Computed values

F at the Cu(111)/Ti(0001) coincidence interface, one solute atom per 0.66 nm², matched at 4:3 surface cells, rotated by 30°, Ti strained by -0.6% and -0.6% by RPBE (remark: the same calculation in r2SCAN missed its lab check; an idealized interface, with no sites tried inside the Ti; the conductor would break within itself first) => change in Griffith work of interfacial separation per solute atom (Rice-Wang, negative if embrittling), solute on the copper fracture surface 0.05 eV
interfacial B in the Ir(111)/N-TaN(0001) coincidence interface (N-terminated TaN, WC structure type), one solute atom per 1.02 nm², matched at 16:13 surface cells, rotated by 13.9°, TaN strained by 2.7% and 2.7% by RPBE (remark: the same calculation in r2SCAN missed its lab check; an idealized interface, with no sites tried inside the TaN; the fracture surfaces are metastable) => change in Griffith work of interfacial separation per solute atom (Rice-Wang, negative if embrittling), solute on the iridium fracture surface -0.12 eV
B at a Σ = 5 (001) twist boundary in fcc Cu, one solute atom per 0.64 nm² by RPBE (remark: only its sign in r2SCAN was checked against measurements) => Rice-Wang change in work of separation per solute atom, solute at its most stable site on either fracture surface (negative if embrittling) 0.63 eV
Ta substituting for Si at the (131) twin boundary in C54 TiSi2, one solute atom per 0.73 nm², with a the shortest axis and c the longest by r²SCAN (remark: not checked against measurements) => Rice-Wang change in cleavage work per impurity atom (negative when embrittling), impurity left in place on cleavage 0.08 eV, solute-induced change in work of separation, without solute migration to a more stable surface site 0.02 J/m², E(solute at its as-cleaved free-surface site) − E(solute substituted in bulk TiSi2) -0.97 eV
La at the coincidence interface of Cu(111) with β-Si3N4(0001), one solute atom per 0.50 nm², matched at 9:1 surface cells, rotated by 0°, Si3N4 strained by -0.3% and -0.3% by GGA-PBEsol (remark: the same calculation in r2SCAN missed its lab check; an idealized interface, with no sites tried inside the Si3N4; the conductor would break within itself first; the fracture surfaces are metastable) => change in Griffith work of interfacial separation per solute atom (Rice-Wang, negative if embrittling), solute on the copper fracture surface -1.53 eV
Mn atom at the coherent Ir/Ru interface with Ir(111) ∥ Ru(0001), one solute atom per 0.77 nm², matched at 1:1 surface cells, rotated by 0°, Ru strained by 0.5% and 0.5% by RPBE (remark: the same calculation in r2SCAN missed its lab check; an idealized interface, with no sites tried inside the Ru; the conductor would break within itself first) => change in Griffith work of interfacial separation per solute atom (Rice-Wang, negative if embrittling), solute on the ruthenium fracture surface 0.92 eV
Co substituting for Ni at the Σ9 (221)[1-10] symmetric tilt grain boundary in CsCl-type NiAl, one solute atom per 0.74 nm² by r²SCAN (remark: not checked against measurements; the cut leaves faces that lie above the crystal's plain ones) => Rice-Wang change in work of separation per solute atom, solute at its most stable site on either fracture surface (negative if embrittling) -0.27 eV, change in work of separation per area, solute in the most favourable surface site on either side of the fracture -0.06 J/m², surface segregation energy from a substitutional site in bulk NiAl, solute at its most stable site on either fracture surface (negative if bound) -0.09 eV
C at the Ir/TiN coincidence phase boundary with (111) planes facing each other and N-terminated TiN, one solute atom per 1.02 nm², matched at 16:13 surface cells, rotated by 13.9°, TiN strained by 0.8% and 0.8% by GGA-PBEsol (remark: the same calculation in r2SCAN missed its lab check; an idealized interface, with no sites tried inside the TiN) => change in Griffith work of interfacial separation per solute atom (Rice-Wang, negative if embrittling), solute on the iridium fracture surface -0.50 eV
H at the coincidence interface of Ru(0001) with O-terminated α-quartz SiO2(0001), one solute atom per 0.82 nm², matched at 13:4 surface cells, rotated by 13.9°, SiO2 strained by -0.9% and -0.9% by GGA-PBEsol (remark: the same calculation in r2SCAN missed its lab check; an idealized interface, with no sites tried inside the SiO2; includes a shift of the silica, which depends on the coverage; the fracture surfaces are metastable; the bare oxygen-rich face may have a lower form) => change in Griffith work of interfacial separation per solute atom (Rice-Wang, negative if embrittling), solute on the ruthenium fracture surface 0.31 eV
Ta at the coincidence interface of Mo(110) with β-Si3N4(0001), one solute atom per 1.05 nm², matched at 15:2 surface cells, rotated by 19.5°, Si3N4 strained by 3.6% and 1.5% by RPBE (remark: the same calculation in r2SCAN missed its lab check; an idealized interface, with no sites tried inside the Si3N4; the fracture surfaces are metastable; the parted face has a broken bond, near which the guest sits; includes a transfer of charge that parted faces wouldn't have) => solute-induced change in the work of separation per solute atom in the Rice-Wang model, solute on the Si3N4 side after fracture (negative = embrittling) -0.28 eV
silicon segregated at the Ru(0001)∥TiN(001) coincidence interface, one solute atom per 1.01 nm², matched at 16:11 surface cells, rotated by 4.3°, TiN strained by 3.1% and -0.2% by GGA-PBEsol (remark: the same calculation in r2SCAN missed its lab check; an idealized interface, with no sites tried inside the TiN) => solute-induced change in the work of separation per solute atom in the Rice-Wang model, solute on the TiN side after fracture (negative = embrittling) 2.55 eV
Zr_Si at the CoSi2(111) (Si-terminated)/TaN(0001) (WC-type, Ta-terminated) coincidence interface, one solute atom per 0.86 nm², matched at 7:12 surface cells, rotated by 10.9°, TaN strained by -2.2% and -2.2% by r²SCAN (remark: this method missed its lab check; an idealized interface, with no sites tried inside the TaN; the conductor would break within itself first) => solute-induced change in the work of separation per solute atom in the Rice-Wang model, solute on the TaN side after fracture (negative = embrittling) 2.36 eV, solute effect on work of separation, ΔW_sep per unit area, solute on the TaN cleavage surface 0.44 J/m²
Cu_Si substitutional defect at the coincidence-site interface of tetragonal-phase MoSi2(110) and N-terminated TiN(111), one solute atom per 0.71 nm², matched at 4:9 surface cells, rotated by 0.1°, TiN strained by 0.9% and 0.6% by r²SCAN (remark: this method missed its lab check; an idealized interface, with no sites tried inside the TiN; the fracture surfaces are metastable) => solute-induced change in the work of separation per solute atom in the Rice-Wang model, solute on the MoSi2 side after fracture (negative = embrittling) -0.34 eV, solute effect on work of separation, ΔW_sep per unit area, solute on the MoSi2 cleavage surface -0.08 J/m²
Ta occupying Cu sites at the (211) twin boundary of θ-CuAl2, one solute atom per 0.74 nm² by GGA-PBEsol (remark: not checked against measurements; a lower, rearranged form isn't counted; may depend strongly on the coverage) => Rice-Wang change in work of separation per solute atom, solute at its most stable site on either fracture surface (negative if embrittling) -0.17 eV
interfacial W in the Rh(111)/Ta-TaN(0001) coincidence interface (Ta-terminated TaN, WC structure type), one solute atom per 1.00 nm², matched at 16:13 surface cells, rotated by 13.9°, TaN strained by 1.5% and 1.5% by GGA-PBEsol (remark: the same calculation in r2SCAN missed its lab check; an idealized interface, with no sites tried inside the TaN; the conductor would break within itself first) => solute-induced change in the work of separation per solute atom in the Rice-Wang model, solute on the TaN side after fracture (negative = embrittling) 2.83 eV
N on an interstitial site at the (211) twin boundary in C11b-structured MoSi2, one solute atom per 0.85 nm² by GGA-PBEsol (remark: not checked against measurements) => Rice-Wang change in cleavage work per impurity atom (negative when embrittling), impurity left in place on cleavage -1.42 eV